First-principles data

orthorhombic MgGeN2 in #33 / HSE06 / formation energy -0.63 eV/atom
Li5AlCl8 in #65 / GW (G0W0@r2SCAN) / calculated band gap 8.72 eV
Sc3MgCd4 in #139 / r2SCAN / mass density 5.92 g cm⁻³ / E_compound − E_competing phases -1 meV atom⁻¹ / atomization energy per atom 2.56 eV/atom / N(EF) 0.43 per eV per atom
C15H8O2NF3(10-1) surface in #9 / r2SCAN+rVV10 / surface energy 0.12 J/m2
SnVO4 in #109 / r2SCAN+U / calculated band gap 1.23 eV
GaV2O5 in #2 / r2SCAN+U / volume 10.3 Å3/atom
Zn4TeSe3 in I-42m / r2SCAN / net magnetic moment μ 0.00 μB/atom
ScMn2Al5 in #139 / r2SCAN / mass density 3.89 g cm⁻³ / E_compound − E_competing phases 15 meV atom⁻¹ / atomization energy per atom 3.95 eV/atom / N(EF) 0.35 per eV per atom